[r²SCAN] ZrGe2Si3N8 [No. 166] (remark: doubtful: it includes the strain energy of another functional's geometry): ΔH_mix relative to Ge3Si3N8 (R-3m) and Zr3Si3N8 (R-3m) = 89.17 meV/atom
[MACE-MPA-0 (machine-learned potential)] Zr2GeSi3N8 [No. 12] (remark: doubtful: the cell and its end members may not have kept one structure): ΔH_mix relative to Ge3Si3N8 (R-3m) and Zr3Si3N8 (R-3m) = 99.83 meV/atom